Calculated properties

TiSiC2 (P3m1, no. 156), in the unit cell of ZrSiC2 | PBE (remark: doubtful) | m_h* (harmonic average over directions) 1.745 m0
Zn6SeTe5 (P3m1), -1% uniaxial strain along [1-100] | r2SCAN | m_h* (harmonic average over directions) 0.288 m0
SrCaTiSnO6 (Pmm2) | RPBE (remark: doubtful) | m_h* (harmonic average over directions) 1.488 m0
La2LuAlO6 (C2/m, no. 12) | LDA | m_h* (harmonic average over directions) 1.330 m0